According to rev-vdW-DF2, H<sub>2</sub>NiO<sub>2</sub> (P-3m1, #164) has a bulk modulus of 65 GPa. In experiments on it, the bulk modulus is 88 GPa.

At the PET-MAD-S 1.6+D3(BJ) (machine-learned potential) level, CdBeSSe (R3m, #160) shows a bulk modulus of 66 GPa.

According to DFT-r2SCAN, GaNi<sub>2</sub>Ti<sub>2</sub>P (R3m, #160) has a bulk modulus of 161 GPa.

According to DFT-PBEsol, FeAsI (Pmn21) has a bulk modulus of 97 GPa.